PBEsol on HSE06 geometries predicts that the V_O-Al_Zr associate in ordered Hf0.5Zr0.5O2 [Pc, No. 7] (polar orthorhombic phase, Hf and Zr in alternate (001) planes, charge +2, spin 1/2, on the O site with 2 Hf and 2 Zr at a mean 2.19 Å, about C1 symmetry, nucleus: O with 2 Zr at 2.04 to 2.29 Å and 1 Hf at 2.07 Å, 2.61 Å from the atom with the most spin) has an isotropic hyperfine interaction with the oxygen-17 nucleus of -11.6 MHz, a ¹⁷O anisotropic HFCC A_aniso (A∥ = A_iso + 2A_aniso) of -15.0 MHz, a ¹⁷O quadrupole coupling constant of 1.69 MHz and a ∫(ρ↑ − ρ↓) dV over the atom's Voronoi cell of 0.095 electrons.
r2SCAN-D4//ωB97X-D3(BJ) predicts that the gas-phase dissociation SbCl2(NHMe) → SbCl2 + NHMe (remark: not checked against measurements) has a BDE(0 K) of 2.43 eV.
LAK ΔSCF on r2SCAN geometries gives an O atom (bonded to 1 Al at 2.14 Å, 2 Ti at 2.19 to 2.42 Å and 2 Hf at 2.20 to 2.32 Å; bonded to the added Al; 1.4 Å outside the electrode's outer plane that the polarization points towards) at Al on Ti's site (in the electrode's outer plane that the polarization points towards) in a stack of orthorhombic Hf0.5Zr0.5O2 sandwiched between two TiN(111) electrodes with 5.6 extra O/nm² (remark: atoms' shifts narrowly missed their lab check; one small model of the interface; the oxide has a head-to-head domain wall; the shift's zero is unsure by a few tenths of an eV) a core-level O 1s binding-energy shift (relative to the mean line 3 to 5.5 Å from the metal in the orthorhombic Hf0.5Zr0.5O2 without the defect) of 0.18 eV.
PBEsol (partly with r2SCAN force constants) + T-matrix and Boltzmann transport predicts that C on N's site in BN [F-43m] (charge -1, no free-carrier scattering, 1e20 defects/cm³) (remark: the same calculation in r2SCAN missed its lab check on dopants that give free carriers; the defect's scattering is probably a little low) has a phonon thermal conductivity at 300 K with defect-induced force-constant changes but no mass difference of 849 W m⁻¹ K⁻¹.